With TASK, we obtain for O_i near the o-HfO2(100)/a-SiO2 interface (1.2 Å from interface 1 in a-SiO2, bonded to 2 O for q = +2 and to 1 Hf + 1 Si for q = -2) (remark: one site in one model; includes a wider rearrangement of the stack; the defect moves or rebonds away from this site; its depth differs with its charge; the same calculation in HSE06 missed its lab check) a (+1/0) charge transition level above the VBM of orthorhombic HfO2 of 1.58 eV.